DFT results

Task: estimate the r2SCAN meta-GGA result for GaTi4N2S (P-6m2).
Answer: electrons per atom (filled shells, N 2p) 4.1, band centre from the Fermi level (filled shells, N 2p) -5.70 eV, electrons per atom (filled shells, S 3p) 4.6 and band centre from the Fermi level (filled shells, S 3p) -5.67 eV

Task: estimate the r2SCAN meta-GGA result for LiBa2AgH6 (Fm-3m).
Answer: volume 13 Å³ per atom

Task: estimate the r2SCAN meta-GGA result for K2PuHfO6 (Fm-3m).
Answer: volume 14 Å³ per atom

Task: estimate the r2SCAN meta-GGA result for BaRh6As4 (P-6m2).
Answer: nearest neighbours (Rh–As) 2.52 Å and nearest neighbours (Ba–As) 3.13 Å